formula; symmetry; system; method; remark; result
amorphous In-Ga-Zn-O (In:Ga:Zn = 1:2:1); -; Ga atom (bonded to 4 O at 1.82 to 1.91 Å), defect-free, quenched sample 8; HSE06 on r²SCAN geometries; "such values missed their lab check; a learned potential made the glass; the sign means little, as η is near 1"; gallium-71 quadrupolar coupling C_Q -10.2 MHz
pristine CoSi2(111) terminated by a complete Si–Co–Si triple layer; -; Ti atom (bonded to 4 Br, and to Co and 3 Si of the surface) of intact adsorbed TiBr4, coverage 0.91 per nm²; r²SCAN on r²SCAN+rVV10 geometries; "partly dissociated, with a bond stretched by over 18%; at best metastable, as a reacted form is lower"; "Bader effective charge of titanium in the ground state 1.65 e; Bader atomic charge q(Ti) in the core-hole final state, hole charge counted 1.26 e; ΔN_Bader of the adsorbate (core-hole state minus ground state, overestimates charge transfer) 1.24"
HfZrO4; Pc; La on Zr's site next to Ti on Hf's site, polar orthorhombic phase, Hf and Zr in alternate (001) planes, charge -2, spin 1/2, about C1 symmetry, nucleus: O with 1 Hf at 2.08 Å, 2 Zr at 2.08 to 2.19 Å and 1 Ti at 2.48 Å, 2.48 Å from the atom with the most spin; r²SCAN on HSE06 geometries; in a test radical the isotropic part was over 25% off the all-electron value; "¹⁷O Fermi contact term -3.67 MHz; uniaxial hyperfine constant b of the oxygen-17 nucleus (A∥ = a + 2b) -0.94 MHz"
alpha-aluminium oxide; No. 167; C at the O position neighboring Y at the Al position, charge -1, spin 1/2, about C1 symmetry, nucleus: Al with 5 O at 1.88 to 2.09 Å and 1 C at 1.96 Å, 1.96 Å from the atom with the most spin; r²SCAN on HSE06 geometries; the isotropic part lacks core polarization; "isotropic hyperfine parameter a for ²⁷Al -24.8 MHz; ²⁷Al dipolar hyperfine coupling b (A_∥ = a_iso + 2b) 2.12 MHz"
unsaturated bond on a Ge atom bonded to three other Ge atoms, close to the interface of GeO2 on Ge(110); -; 0.9 Å into the Ge from interface 1; HSE06; "one site in one model; one charge is only metastable; this method failed its lab check on Si and SiC"; "unrelaxed charge transition level (+1 → 0, initial-state geometry) with respect to the valence band top of Ge 0.08 eV; relaxation energy after the vertical transition from charge +1 to 0 0.31 eV; ΔQ between the relaxed geometries of charge states +1 and 0 4.4 amu^½ Å"
lone iridium adatom at a B step on Ir(111) whose edge has aluminum in every second site; -; -; transition-state theory on r²SCAN+rVV10; "this method missed its lab check on barriers; the adatom is metastable, as it's lower once it enters or rearranges the surface; the program warned about an electronic state; the added element's arrangement is assumed; the prefactor is assumed, and may be tenfold off; only a scale, as the barrier is under 3 kT"; push-out rate per path for descending the step at 400 °C 1.2e+11 s⁻¹
non-crystalline In-Zn oxide of metal composition In:Zn = 5:1; -; "In atom (bonded to 5 O; 3.48 Å from the defect) at an O vacancy holding two H (charge 0; as two H on metals; the missing O was bonded to 2 In and 1 Zn; nearest metals Zn at 1.9 Å, In at 2.2 Å, In at 2.4 Å, Zn at 3.2 Å and In at 3.4 Å)"; r²SCAN; "such values missed their lab check, which had only other elements; a learned potential made the glass; the structure isn't a minimum in HSE06"; "C_Q (e²qQ/h) of ¹¹⁵In 309 MHz; EFG asymmetry parameter η 0.58"
clean (110) facet of RuO2; -; ordered monolayer of the amine C4H11N (R-NH2 → RNH2*, R = butyl), 5.1 molecules per nm², 2 per cell; BEEF-vdW on rev-vdW-DF2 geometries; "not checked against measurements; r2SCAN+rVV10's magnetism here may be an artefact"; Φ_bare 5.78 eV
an O vacancy with added H near the interface of orthorhombic Hf0.5Zr0.5O2(100) on amorphous SiO2; -; 1.9 Å into the amorphous SiO2 from interface 1; HSE06; "one site in one model; the passivant doesn't stay bonded at the defect"; "net spin polarization N↑ − N↓ in charge state +1 0.00 μ_B; shortest bond distance from the H atom, to a neighbouring O, charge state +1 0.963 Å; IAO partial charge on H (charge state +1) 0.42 e"
layered hexagonal (held flat) AlN with In on 8.33% of the cation sites and Y on 8.33% of the cation sites; -; stress-free, one quasi-random Al40In4Y4N48 cell; HSE06 on r²SCAN+rVV10 geometries; not checked against measurements; total energy relative to the wurtzite structure 260.5 meV per formula unit
α-quartz SiO2(0001), fully dehydroxylated, Si–O–Si bridged; -; "etch step (*O)2SiF2 + HF(g) → (*O)SiF3 + *OH (HF breaking the Si-O back bond; once the site has reacted with 2 HF), 1.44 nm² cell"; RPBE//r²SCAN+rVV10; r2SCAN+rVV10 missed its lab check on barriers; "activation energy E_a with respect to the adsorbed reactant state 1.15 eV; transition-state energy minus the sum of the isolated reactant energies 1.14 eV; backward barrier 1.22 eV"
tetragonal SrTiO3(001) with SrO termination, initially bare, after uptake of 5.0 HBr/nm²; -; 1.21 nm² cell; RPBE//r²SCAN+rVV10; a rebuilt layer, which a real surface needn't reach; vacuum level shift relative to the unmodified surface, referenced to the electrostatic potential deep in the slab 2.85 eV
wurtzite aluminium nitride; No. 186; Li at the Al position neighboring H at an interstitial site, charge +1, spin 1, about Cs symmetry, nucleus: H with 1 N at 1.02 Å and 1 Li at 1.91 Å, part of the defect, 2.75 Å from the atom with the most spin; HSE06; the ground state is unsure; "isotropic ¹H HFCC a_iso 1.38 MHz; ¹H dipolar hyperfine coupling T (A∥ = a_iso + 2T) 1.64 MHz; spin density integrated over the atom's Voronoi cell 0.009 electrons; s contribution to the site's PAW-sphere spin magnetisation 0.001 electrons"
tetragonal iridium(IV) oxide (IrO2); No. 136; Co diffusing by the vacancy mechanism, on Ir's site, paired with a vacancy of Ir; r²SCAN; not checked against measurements; solute–vacancy binding energy (positive = attractive) 0.02 eV
Mg at the Rh(111)/α-quartz SiO2(0001) coincidence interface with O-terminated SiO2; -; one solute atom per 0.81 nm², matched at 13:4 surface cells, rotated by 13.9°, SiO2 strained by -1.5% and -1.5%; PBEsol; "the same calculation in r2SCAN missed its lab check; an idealized interface, with no sites tried inside the SiO2; a lower, rearranged form isn't counted; the fracture surfaces are metastable; the bare oxygen-rich face may have a lower form"; change in Griffith work of interfacial separation per solute atom (Rice-Wang, negative if embrittling), solute on the rhodium fracture surface 1.56 eV
diffusion of the Mo self-interstitial along the coincidence interface of tetragonal MoSi2(110) with bcc Ta(110); -; matched at 3:7 surface cells, rotated by 24.7°, Ta strained by 1.4% and -3.1%; RPBE; "the same calculation in r2SCAN missed its lab check; an idealized interface; metastable, as the host can rebuild around the defect; the defect's lowest form includes an antisite, and might come apart; may depend on the cell's width"; migration barrier in the easiest direction minus the bulk's, plus the segregation energy -2.90 eV
CuCl(110); -; reaction Cu(PMe3)* + Cl* → Cu vacancy + CuCl(PMe3)(g) at a top Cu atom (originally bonded to 3 Cl), 1.60 nm² cell; RPBE//r²SCAN+rVV10; "not checked against measurements; the whole slab distorted, so it may not be the real surface"; desorption energy (E_des) of the etch product 0.12 eV
clean InAs(110); -; neutral Sb atom on As's site, 1.57 nm² cell; rev-vdW-DF2//r²SCAN+rVV10; r2SCAN+rVV10 missed its lab check; "ΔE_seg from layer 6 to the surface layer, negative when the atom prefers the surface layer -0.32 eV; ΔE_seg from layer 6 to layer 2, negative when the atom prefers layer 2 -0.05 eV; segregation energy from the sixth atomic layer to the third atomic layer, negative if favourable -0.07 eV; energy of the atom in the fourth layer relative to the sixth layer -0.01 eV"
amorphous As2Se3 network; -; reaction As-As + H2 → As-H + H-As of one molecule with one As-As bond, at one 2.54 Å bond picked as typical, with the attacked As bonded to 2 Se and 1 As, and the leaving As to 2 Se and 1 As at angles of 86° and 96° to the bond; PBE0-D3(BJ) on r²SCAN+rVV10 geometries; "the same calculation in r2SCAN+rVV10 missed its lab check on reaction energies; a learned potential made the glass"; Δ_rE relative to the infinitely separated molecule and glass, negative if exoergic 0.23 eV
amorphous In-Ga-Zn oxide (In:Ga:Zn = 3:1:1); -; Ga atom (bonded to 5 O at 1.87 to 2.05 Å), defect-free, quenched sample 7; r²SCAN; "such values missed their lab check; a learned potential made the glass"; "gallium-71 quadrupolar coupling C_Q 15.0 MHz; EFG asymmetry parameter η 0.68"
wurtzite GaN with Be on 4.17% of the cation sites and Zr on 4.17% of the cation sites; -; stress-free, one quasi-random Ga44Be2Zr2N48 cell, lowest unconstrained path found for polarization reversal in 48 formula units; HSE06 on r²SCAN+rVV10 geometries; -; theoretical bandgap energy (at the transition state) 3.13 eV
wurtzite gallium mononitride; No. 186; B at the Ga position neighboring a N self-interstitial, charge +2, Cs symmetry, local vibrational mode: the 7th highest of 11, mostly of atoms other than the defect's N and B, in a phonon gap; r²SCAN; its lab check passed, but had no case like this; "¹¹B→¹⁰B isotope shift of the harmonic frequency for the defect's B atom 0.5 cm-1; harmonic wavenumber shift Δν for ¹⁵N-for-¹⁴N substitution at one nitrogen atom 1.47 Å from the defect's boron -8.9 cm-1"
Mg segregated to the coincidence interface between Mo(110) and N-terminated wurtzite AlN(000-1); -; most stable site, one solute atom per 0.84 nm², matched at 6:5 surface cells, rotated by 19.5°, AlN strained by 1.4% and -0.6%; r²SCAN; an idealized interface, with no sites tried inside the AlN; "minimum Mg-N distance from the solute 2.29 Å; minimum Mg-Al distance from the solute 2.69 Å; minimum Mg-Mo distance from the solute 2.81 Å; q_Bader of the Mg solute 1.61 e; Voronoi atomic volume of segregated Mg 15.3 Å³"
ZB gallium monoarsenide; -; Ti at the Ga position, charge -1, spin 1, about Td symmetry, nucleus: As with 3 Ga at 2.42 to 2.43 Å and 1 Ti at 2.54 Å, 2.54 Å from the atom with the most spin, mean of 4 alike; PBEsol on HSE06 geometries; "the isotropic part lacks core polarization; in a test radical the isotropic part was over 25% off the all-electron value"; "⁷⁵As isotropic hfcc -39.3 MHz; axial component T of the As-75 hyperfine tensor (A∥ = a_iso + 2T) -2.40 MHz"
shorted Hf0.5Zr0.5O2-based FeCAP (Pca21 phase, (001) orientation) with Ir(001) electrodes; -; 8 cation planes thick, ordered alloy, fcc Ir strained to fit the film, abrupt single-domain model, polarization counted from cubic fluorite; TASK on r²SCAN+rVV10 geometries; "not checked against measurements; the electrode is strained by up to 7.4%; an electrode reconstructed"; electric field across the film thickness (negative when opposing the polarisation) 5.1 MV/cm
reaction SiH2Cl2* → SiH2Cl* + Cl* on Ni-terminated δ-Ni2Si(100) (axes b < a < c) precovered with 5.7 Cl per nm²; -; 1.05 nm² cell; r²SCAN+rVV10//rev-vdW-DF2; "the same calculation in rev-vdW-DF2 missed its lab check on clean surfaces' barriers; the barrier may be too high, as the path starts above the reactants' lowest state"; "E_a,rev (from separately adsorbed products) 1.08 eV; apparent activation barrier, referenced to the gas-phase reactant -0.78 eV; transition-state destabilization relative to the clean surface, both energies referenced to the gas (positive = less stable) 0.72 eV"
amorphous InGaZnO4 with 6.9 OH per nm²; -; "band of the bend of OH bonded to two Zn (the lower in wavenumber of 2 such; one mode per cell) at the reacting site after the step O-H* + Si(OEt)4 → O-Si(OEt)3* + EtOH, 1.2 nm² cell"; r²SCAN+rVV10; "one small patch, and a learned potential made the glass; the product may have lower forms"; portion of the band attributable to the stated motion 52 %
amorphous GeO2; -; reaction Ge-O + CH3OH → Ge-OCH3 + H-O of one molecule with one Ge-O bond, at one 1.74 Å bond picked as typical, with the attacked Ge bonded to 4 O, and the leaving O to 2 Ge at an angle of 126° to the bond; PBE0-D3(BJ) on r²SCAN+rVV10 geometries; "the same calculation in r2SCAN+rVV10 missed its lab check on reaction energies; a learned potential made the glass"; Δ_rE relative to the infinitely separated molecule and glass, negative if exoergic 0.52 eV
bare Ru(0001) surface; -; band of the wag of NH2 bonded to two Ru (one mode per cell) at the reacting site before the step NH2* → NH* + H* (earlier: NH2 is adsorbed alone), 1.0 nm² cell; r²SCAN+rVV10; not checked against measurements; out-of-plane IR intensity per cell 0.0 km/mol
5-fold site of α-AlF3(01-12); -; reaction Al(OiPr)* + 2 F* → Al vacancy + AlF2(OiPr)(g) at a top Al atom (originally bonded to 5 F), 1.92 nm² cell; HSE06-D3(BJ)//r²SCAN+rVV10; not checked against measurements; desorption energy (E_des) of the etch product 5.71 eV
Nb4N3; I4/mmm; Cr migration by the interstitial mechanism; r²SCAN; -; "QTAIM (Bader) net atomic charge of Cr at the saddle point 0.38 e; local magnetic moment on Cr in the transition state 0.1 μ_B; defect relaxation volume in the saddle-point configuration 18.7 Å³; d_min(Cr-N) at the TS 1.82 Å; d_min(Cr-Nb) at the TS 2.08 Å"
non-crystalline Ga-Zn oxide of metal composition Ga:Zn = 1:2; -; "O atom (bonded to 2 Ga and 2 Zn; 3.79 Å from the defect) at an O vacancy holding one H (charge +1; as H on metal; the missing O was bonded to 4 Zn; nearest metals Zn at 1.7 Å, Zn at 2.0 Å, Zn at 2.2 Å, Zn at 2.7 Å and Zn at 3.2 Å)"; r²SCAN; "not checked against measurements; a learned potential made the glass; without the cell's charged background, about 0.2 eV higher per unit of positive charge; with the core hole its sign may differ"; "initial-state O 1s core-level binding energy shift relative to the O average in the defect-free film 0.10 eV; ΔE_B(O 1s, initial state) with respect to the same site in the defect-free cell 0.01 eV"